First-principles data

formula; space group; case; expt.; functional; remark; result
Si; Ia-3; neutral Si vacancy, 32-atom cell, from the pure elements; Si (Fd-3m): vacancy formation energy = 3.6 eV (EPR); r²SCAN; doubtful: it includes the strain energy of another functional's geometry; E_f 2.40 eV
rhombohedral Cr1 Li1 S1 Se1; R3m; neutral antisite sulfur on the selenium sublattice, relative to the pure elements, supercell of 28 atoms; -; WC; doubtful: it includes the strain energy of another functional's geometry; E_f -0.32 eV
TiTa3Nb2N6; Pm; -; -; PBE; -; density of states N(E) averaged over approximately EF ± 0.4 eV 0.285 states/eV per atom
PdAs2; Pa-3; (001) surface, 6.0 Å film; -; r²SCAN; -; ionization energy 5.03 eV
diamond (carbon); -; (110) surface plane, film thickness: 5.0 Å, termination: H; -; PBEsol; -; E_vac − E_CBM 1.13 eV
cubic iron; Fm3̄m; (111) surface plane, 15.7 Å thin film; -; PBE; doubtful; density of states N(E) averaged over approximately EF ± 0.2 eV 1.956 states/eV per atom
hexagonal Be10 Hf1 Zr1; P6/mmm; -; -; PBE; -; bulk elastic modulus 129 GPa
orthorhombic indium monosulfide; Pnnm; (010) surface plane, 21.4 Å thin film; -; PBE; -; "mean nearest-neighbour (NN) spacing 2.563 angstrom; film thickness (nucleus to nucleus) 18.58 angstrom; shortest interatomic distance 2.544 angstrom"
trigonal Co1 Cu1; P3̄m1; -; -; RPBE; -; magnetic moment per atom 0.81 μB/atom
AuAlTe2; R3m; (11-20) surface, 4.5 Å film; -; PBEsol; -; surface formation energy 0.08 J/m^2
orthorhombic O4 Si1 Sn1; Pmn2₁; (100) surface plane, 5.9 Å thin film; -; PBEsol; -; E_vac − E_CBM 6.15 eV
orthorhombic O4 Ti1 V1; Cmmm; biaxially strained by +1% in the (001) plane (tetragonal {001}); -; PBE; -; "unit cell dimension a 6.583 angstrom; cell parameter along the b axis 6.644 angstrom; cell parameter along the c axis 2.889 angstrom"
monoclinic C8 Si7 Sn1; Cm; neutral silicon-site vacancy (site 5 of 7), 32-atom simulation cell; -; HSE06@PBE; -; "theoretical maximum bandgap in the neighbourhood of the Fermi energy 0.932 eV; theoretical energy gap between occupied and unoccupied states 0.616 eV"
trigonal Ga2 N1 P1; P3m1; neutral nitrogen-site vacancy (site 1 of 3), relative to the pure elements, supercell of 36 atoms; -; PET-OMat-S+D3(BJ) (machine-learned potential); -; E_f 2.64 eV
trigonal C1 Hf2 N1; P3̄m1; (101̄0) surface plane, 11.0 Å thin film; -; PBEsol; -; theoretical VBM–CBM gap 0.00 eV
trigonal C1 Mo1 N1 Nb1; P3m1; -; -; PET-MAD-S 1.6 (machine-learned potential); -; formation enthalpy -0.59 eV per atom